r2SCAN ΔSCF on r2SCAN+rVV10 geometries gives an Al atom (in CH4AlO; bonded to O and C, and to 2 O of the surface) of the adsorbed product of the step O-AlMe2* + H2O → O-AlMe(OH)* + CH4 (earlier: AlMe3 monomer binds at O-H and loses Me as CH4) on amorphous HfO2 with 6.7 OH per nm² (coverage 0.84 per nm²) (remark: not checked against measurements; one small patch, and a learned potential made the glass; the product may have lower forms) an aluminum 2p3/2 core-electron binding energy shift (ΔCEBE) from Al bonded to 3 C in an isolated Al(CH₃)₃ molecule of -1.05 eV, an Al 2p3/2 ΔE<sub>i</sub>, initial-state part, relative to Al bonded to 3 C in gaseous TMA (AlMe3) of 0.05 eV and a final-state effect on the Al 2p3/2 core-level binding-energy shift relative to Al bonded to 3 C in gas-phase Al(CH3)3 of -1.10 eV.
GGA-PBEsol predicts that the band of the Si-O stretch of OH bonded to Si (mixed with the bend of OH bonded to Si; motion of the slab's own bonds; 6 modes per cell) at the reacting site before the step La-O-H* + HfCl4 → La-O-HfCl3* + HCl (earlier: LaCp3 binds at O-H and loses Cp as CpH, then H2O replaces the grafted group's Cp with OH, releasing CpH (twice)) on α-cristobalite SiO2(101) with 4.9 single silanols per nm² (1.6 nm² cell) (remark: other bonds also changed, which the equation doesn't show) has an average length of the bonds undergoing the stretching vibration of 1.645 angstrom.
PBEsol on HSE06 geometries gives the vacancy-Nb pair (V<sub>O</sub>–Nb<sub>Zr</sub>) in baddeleyite (ZrO<sub>2</sub>) (charge -1, spin 1, on the O site with 4 Zr at a mean 2.21 Å, about C1 symmetry, nucleus: O with 2 Zr at 2.01 to 2.09 Å and 1 Nb at 2.14 Å, 2.14 Å from the atom with the most spin) a ¹⁷O A<sub>iso</sub> of 3.01 MHz, a ¹⁷O anisotropic HFCC A<sub>aniso</sub> (A∥ = A<sub>iso</sub> + 2A_aniso) of -1.33 MHz, a quadrupolar coupling constant χ of oxygen-17 of -1.37 MHz and an atomic spin population (Voronoi partitioning) of 0.070 electrons.
RPBE-D3//r2SCAN+rVV10 gives MoCl<sub>5</sub> on the bare (110) surface of rutile SnO<sub>2</sub> (associative (non-dissociative) adsorption at 0.78 nm⁻²) (remark: not checked against measurements; the gap nearly closes, so it's sensitive to the cell and method; depends on the slab's thickness; at best metastable, as a reacted form is lower in r2SCAN+rVV10) an electronic adsorption energy ΔE<sub>ads</sub>, exothermic negative of -1.74 eV.
BEEF-vdW on rescaled rev-vdW-DF2 geometries gives Ag substituted for one Ta atom 0.9 Å beneath the N-terminated (10-11) surface of ε-TaN (remark: the same calculation in rev-vdW-DF2 missed its lab check on pure metals; a host atom moved far off its site) a substitution energy of Ag for Ta relative to bulk Ag and bulk Ta of 2.42 eV and a ΔE<sub>seg</sub> (this site minus the equivalent site at 3.3 Å depth) of -2.29 eV.
DD-PBE0 predicts that interstitial H in amorphous In-Ti-O with an In/Ti atomic ratio of 5/1 (averaged over samples) (remark: a learned potential made the glass; the activation energy is too high, to judge by measurements on In-Ga-Zn oxides) has a percolation barrier for migration, referenced to the deepest site, charge +1 of 1.37 eV.
a mean-field microkinetic model on optB88-vdW//rev-vdW-DF2 (worse than guessing on published processes) predicts that thermal atomic layer deposition of Ru on Ru(10-11) using Ru(EtCp)2 and HCOOH (doses: 10 Pa for 2 s then 100 Pa for 10 s, with 5 s purges) (remark: this model missed its lab check; the model has no sink for the precursor's carbon, so any that stays limits growth; no sign that the precursor is stable) has an ALD window upper limit (scan range 50–400 °C) of 400 °C.
r2SCAN with HSE06 band edges gives H replacing As (H<sub>As</sub>) in luzonite-type Ga<sub>3</sub>AlAs<sub>4</sub> (ordered structure, atoms exchanged with the bulk elements) (remark: not checked against measurements) a defect formation energy with E<sub>F</sub> halfway between the VBM and CBM of 3.41 eV and a favored charge state for the Fermi level at the gap center of 0.00 e.
r2SCAN on HSE06 geometries gives In on P's site in zinc-blende InP (F-43m) (charge 0, spin 1, about C3v symmetry, nucleus: In with 3 P at 2.56 to 2.57 Å and 1 In at 2.65 Å, 2.65 Å from the atom with the most spin) an atomic spin population (Voronoi partitioning) of 0.002 electrons.
r²SCAN predicts that the nearest metal to an H on metal at interstitial H (charge -1) in amorphous-phase InGaZnO<sub>4</sub> (remark: such values missed their lab check; a learned potential made the glass; some sites aren't minima in HSE06; some sites include a lasting rearrangement of the glass; most sites probably have a lower form) has a mean absolute ⁷¹Ga NQCC (C_Q) across 18 sites where that atom is Ga of 19.4 MHz, a smallest magnitude of the ⁷¹Ga quadrupole coupling constant C_Q over 18 sites where the metal is Ga of 6.5 MHz, an upper end of the range of unsigned ⁷¹Ga quadrupole couplings C_Q at 18 such gallium sites of 36.7 MHz, a 1σ spread in the absolute ⁷¹Ga quadrupole coupling constant C_Q across 18 sites where the atom is Ga of 9.0 MHz and a site-averaged size of the nuclear quadrupole coupling constant C_Q of ⁷¹Ga over 8 sites with 4 O and 1 H neighbors of 21.8 MHz.
HSE predicts that interstitial O near the interface of SiO2 on the polar faces of 4H-SiC (model 3) (0.1 Å into the 4H-SiC from interface 1, the Si face, (0001), of 4H-SiC against SiO2, bonded to 1 C + 1 Si at charge 0, Fermi level at the VBM of 4H-SiC, against O2 molecules) (remark: one site in one model; not checked against measurements) has a formation energy of the 0 charge state of -0.84 eV.
r2SCAN+rVV10//rev-vdW-DF2 gives the reaction Hf(CH3O)(MeCp)2(CH3)* + H* → Hf(MeCp)2(CH3)* + CH3OH* on Hf/N-terminated HfN(100) (remark: the same calculation in rev-vdW-DF2 missed its lab check; the barrier may be far too high, as the path may not begin at the reactant's lowest pose) a ΔE‡ from the separately adsorbed reactants of 2.99 eV.
TASK predicts that As on Ga's site near the interface of Al2O3 on As-terminated In0.5Ga0.5As(001) (2.3 Å into the In0.5Ga0.5As from interface 1, the upper As-terminated (001) face of In0.5Ga0.5As against Al2O3) (remark: one site in one model; the same calculation in HSE06 missed its lab check) has a (+1/0) charge transition level above the VBM of In<sub>0.5</sub>Ga<sub>0.5</sub>As of 0.14 eV.
r2SCAN+rVV10 predicts that the reaction PH2* + H* → PH* + H2(g) (elimination from an adsorbed fragment; the group's H leaves with the other site's H, and its P atom bonds to that site) at two bonded surface atoms (Ga-PH2 and P-H) on GaP(110) slab, otherwise clean (simulation cell of area 1.25 nm²) (remark: not checked against measurements; the surface rearranged as it relaxed) has a reaction energy to the separated products of 1.18 eV, a reaction energy to the adsorbed products, before desorption of 1.14 eV and a ΔE<sub>des</sub> (gaseous product) of 0.04 eV.
r2SCAN+rVV10 gives a shorted FeCAP made of (001)-oriented Pca21 Hf<sub>0.5</sub>Zr<sub>0.5</sub>O<sub>2</sub> and (111)-oriented, nitrogen-terminated TiN electrodes (8 cation planes (ordered alloy), rock-salt TiN under strain to fit the film, abrupt single-domain interfaces, polarization taken relative to cubic fluorite, top interface missing 1/2 O per outermost cation, polarized toward the top interface) (remark: not checked against measurements; an electrode reconstructed) a P<sub>⊥</sub> (E = 0, mid-film structure, vs. cubic fluorite) of 59.8 μC cm⁻², a mid-film electric displacement of 60.2 μC cm⁻² and a mid-film strain along the film normal, referenced to bulk with identical in-plane lattice constants of -0.6 %.
r2SCAN+rVV10 predicts that a surface O atom (bonded to H and 2 La, and to Al of the adsorbate; 0.2 Å above the adsorbate-free surface's top heavy atom) beside the adsorbed product of the step O-AlCl2* + H2O → O-AlCl(OH)* + HCl (earlier: AlCl3 monomer binds at O-H and loses Cl as HCl) on hydroxylated hexagonal La<sub>2</sub>O<sub>3</sub>(0001) (10.0 OH/nm²) (adsorbate coverage of 0.83 per nm²) (remark: one of several forms of this termination; the surface is metastable, as it has a lower form; the product may have lower forms) has a r(O-H) of 0.96 angstrom, a smallest bond length d(O–La) of 2.61 angstrom, a maximum O–La bond length of 2.75 angstrom and a bond length between surface O and adsorbate Al of 1.80 angstrom.
HSE predicts that the V_S–Ga_Sn defect complex in free-standing 1L 1T-SnS<sub>2</sub> (remark: not checked against measurements) has an E<sub>b</sub> for neutral defects (energy released on pairing) of 1.78 eV.
r2SCAN+rVV10 + harmonic transition-state theory on rescaled r2SCAN geometries and vibrations gives interstitial Cl diffusion in orthorhombic Ni<sub>2</sub>Si (Pnma, orthorhombic) (along [001], the slowest diffusion direction) (remark: not checked against measurements; the small cell strains the interstitial, raising its energy; the small cell strains the saddle, raising its energy; an unconverged hop may be higher; most of the impurity would be trapped at vacancies, so a measured diffusivity would be lower) a log₁₀ D (D in m²/s) at 100 °C of -18.0, a log₁₀ D (D in m²/s) at 400 °C of -13.0, a log₁₀ D (D in m²/s) at 800 °C of -10.7, an apparent activation energy of the diffusion coefficient at 400 °C of 0.83 eV and a log₁₀ of the diffusivity prefactor in m²/s at 400 °C of -6.8.
harmonic transition-state theory on r2SCAN+rVV10//rev-vdW-DF2 predicts that MoF<sub>5</sub>* → MoF<sub>4</sub>* + F* on Cl-precovered, Si-terminated tetragonal MoSi<sub>2</sub>(112) (6.5 Cl/nm²) (A = 1.24 nm²) (remark: the same calculation in rev-vdW-DF2 missed its lab check on clean surfaces' barriers; the surface itself rearranges; the layer rearranges into a higher form than its reference, and a lower one may exist; may include a further rebuilding of the surface; may be too fast, as any rise to the separated fragments isn't counted) has a lg(k<sub>fwd</sub>/s⁻¹) at 200 °C of 5.3, a lg(k<sub>fwd</sub>/s⁻¹) at 300 °C of 6.3, a lg(k<sub>fwd</sub>/s⁻¹) at 400 °C of 7.0 and a log10 of the reactive uptake coefficient at 300 °C, excluding site blocking by the layer of 0.0.
optB88-vdW//rev-vdW-DF2 predicts that the reaction Si3H8* → SiH3SiH2* + SiH3* on Si-terminated MnP-type RhSi(011) (axes b < a < c) precovered with 10.1 F per nm² (A = 1.58 nm²) (remark: the same calculation in rev-vdW-DF2 missed its lab check on clean surfaces' barriers; the layer has a lower arrangement that the search missed; the surface itself rearranges; counts from the reactant's rearranged layer; the top may be too high, as its layer is in a higher form than the reactant's; may include a further rebuilding of the surface; only an estimate, as no saddle converged; it binds differently on the clean surface; the clean surface's value is doubtful) has a coverage-induced shift of the transition-state energy from its clean-surface value, both relative to the gas phase of 0.62 eV.
r2SCAN on r2SCAN+rVV10 geometries gives a surface Mo atom (bonded to 10 Mo, and to S of the adsorbate; level with the adsorbate-free surface's top heavy atom) beside reacted SF4 (split into S (on Mo) and 4 × F (on Mo)) on pristine Mo(110) (adsorbate coverage of 0.89 per nm²) (remark: other products may be lower) a ground-state Bader charge of Mo of 0.22 e and a final-state Bader charge of Mo, including the core-hole charge of -0.24 e.
DD-r2SCAN predicts that La on Ca's site next to La on Ca's site in CaF2 (Fm-3m) (in its lowest form at each charge) (remark: the pair may not be bound; not checked against measurements) has an Ω<sub>rel</sub> for q = +2 with E<sub>F</sub> at the valence-band maximum of 24.0 Å³, a charge-state +2 relaxation volume, Fermi level pinned to the conduction band edge of 46.7 Å³, a biaxial strain coefficient of the defect formation energy ((001) plane, tensile positive), lowest value over all orientations, charge state +2, Fermi energy at the valence-band edge of -207 meV/%, a biaxial strain coefficient of the defect formation energy ((001) plane, tensile positive), highest value over all orientations, charge state +2, Fermi energy at the valence-band edge of -201 meV/%, a minimum ∂E<sub>form</sub>/∂ε over orientations, uniaxial tension along [110] with lateral relaxation, charge state +2, Fermi level at E<sub>v</sub> of -60 meV/% and a maximum strain derivative of the defect formation energy over orientations, uniaxial tension along [110], charge state +2, Fermi level at the VBM of -56 meV/%.
DD-PBE0 on HSE06 geometries gives Sn on Si's site next to interstitial Co in diamond cubic Si (Fd-3m) (charge +1, spin 1, about C2v symmetry, nucleus: Si with 4 Si at 2.35 to 2.39 Å and 1 Co at 2.40 Å, 2.4 Å from the atom with the most spin, mean of 2 alike) (remark: the isotropic part lacks core polarization) a ²⁹Si Fermi contact term of -4.27 MHz and an axial spin-dipolar term b of the ²⁹Si A-tensor (A∥ = a<sub>iso</sub> + 2b) of 1.78 MHz.
r2SCAN molecular dynamics gives a PKA on the N sublattice of cubic BN (F-43m, cubic) (4 B nearest neighbours, 184-atom supercell at 0 K, initial velocity ~3° from [-1-1-1] and 3° from the vector to one of those neighbours, aimed to miss the B atom 1.6 Å ahead by 0.1 Å) a maximum displacement of the primary knock-on atom after a recoil of 11.9 eV of 0.59 angstrom, a maximum displacement of the primary knock-on atom after a recoil of 17.2 eV of 0.67 angstrom, a maximum displacement of the primary knock-on atom after a recoil of 20.6 eV of 0.71 angstrom, a maximum displacement of the primary knock-on atom after a recoil of 24.8 eV of 0.76 angstrom, a maximum displacement of the primary knock-on atom after a recoil of 27.1 eV of 0.78 angstrom and a maximum displacement of the primary knock-on atom after a recoil of 29.7 eV of 0.80 angstrom.
HSE gives interstitial Cu in alpha-Ga2O3 (R-3c) (charge +1) a Cu–O interatomic distance (6 closest O neighbours) of 2.12 angstrom and a Cu–Ga interatomic distance (2 closest Ga neighbours) of 2.25 angstrom.
r²SCAN predicts that the Y-Y pair (Y<sub>Hf</sub>–Y<sub>Hf</sub>) in hafnon (HfSiO<sub>4</sub>) (ground-state configuration in each charge state) (remark: the pair may not be bound; not checked against measurements) has a lowest principal elastic dipole moment at charge -2 and E<sub>F</sub> = E<sub>v</sub> (positive sign: defect expands the lattice) of 26.9 eV, a median eigenvalue of P<sub>ij</sub> for q = -2 and E<sub>F</sub> = E<sub>v</sub> (positive = lattice expansion) of 27.4 eV and a largest principal elastic dipole component, q = -2, Fermi level referenced to and set at the VBM (positive sign for lattice dilation) of 29.8 eV.
LAK with a full core hole on r2SCAN geometries gives an O atom (neighbours Ga at 1.83 Å (which has 4 O), Ga at 1.83 Å (4 O), Zn at 1.95 Å (4 O)) in amorphous indium gallium zinc oxide with an atomic ratio of In:Ga:Zn = 1:3:6 (pristine, quenched model 5, 1 eV broadening, energies calibrated against the measured ZnO peak) (remark: such values missed their lab check; a learned potential made the glass) a X-ray absorption onset E<sub>onset</sub> at the O K edge (0.25 Mb criterion) of 532.66 eV, a centroid energy of the O K-edge absorption spectrum between 528 and 548 eV of 538.88 eV, an oxygen K-edge absorption peak energy (1st of 2 peaks) of 537.1 eV and a photon energy of O K-edge absorption peak 2 of 2 of 544.9 eV.
RPBE on rescaled r2SCAN geometries predicts that a free-standing (110) slab, 1.18 nm thick, of orthorhombic HfSi<sub>2</sub> (Cmcm, orthorhombic) (20 atomic planes, both surfaces truncated at the Si plane 0.38 Å above the next Si plane, current in the [1-10] direction at 300 K) (remark: not checked against measurements) has a ballistic conductance per unit width G/W of 3.16 G₀/nm, an area-specific ballistic conductance G<sub>bal</sub>/A of 0.205 ×10¹⁵ S/m², a specific ballistic conductance (G/A) divided by its bulk value of 0.818 and a σ/σ<sub>bulk</sub> in the constant relaxation time approximation with τ = τ<sub>bulk</sub> of 0.529.
DD-r2SCAN gives Re on Al's site in alpha-Al2O3 (R-3c) (net spin 2 μB at charge 0 and 1 μB at charge -1) (remark: such values missed their lab check) a vertical optical emission energy, conduction band to defect, charge 0 before capture of 1.84 eV, a vertical defect-to-conduction-band transition energy, initial charge -1 of 4.22 eV, a vertical photoluminescence energy for hole capture at charge -1 of 5.93 eV and an optical ionization energy (vertical) for hole detrapping from charge 0 of 8.31 eV.
r2SCAN+rVV10 gives a Ta atom (bonded to 5 N) of intact adsorbed Ta(NMe2)5 on clean NiSi(010) slab (Miller indices referred to the Pnma cell with b shortest) (adsorbate coverage of 0.44 per nm²) (remark: the thin slab distorts; the surface is metastable, as it has a lower form; at best metastable, as a reacted form is lower) a smallest bond length d(Ta–N) of 1.94 angstrom, a maximum Ta–N bond length of 2.21 angstrom and a height relative to the topmost heavy atom of the surface before adsorption of 3.7 angstrom.
HSE06 on r2SCAN geometries gives F_O-doped rutile-type GeO<sub>2</sub> (P42/mnm) at 3.12% O-site occupancy (2.2×10^21 cm^-3) (neutral dopants arranged periodically, fixed undoped r2SCAN cell, without spin-orbit interaction) (remark: not checked against measurements) an electron–dopant scattering potential (rms matrix element × cell volume) for states 0.90 Å⁻¹ apart and 1.89 eV from the band edge of 37 eV Å³.
HSE06 ΔSCF gives a Zn atom (bonded to 4 O at 1.84 to 2.13 Å; 5.4 Å from the defect's centre; 1.7 Å into the amorphous InGaZnO4 from the interface) at an O vacancy with added H (charge +3; 0.3 Å into the amorphous InGaZnO4 from the interface) in a stack of amorphous SiO<sub>2</sub> on an amorphous InGaZnO<sub>4</sub> substrate (structural model 2) (remark: atoms' shifts narrowly missed their lab check; one small model of the interface; includes a wider rearrangement of the stack; atoms move off their sites; the passivant doesn't stay bonded at the defect) a Zn 2p core-electron binding energy shift (ΔCEBE), zeroed at the interior average of the amorphous InGaZnO<sub>4</sub> film without the defect of 1.22 eV.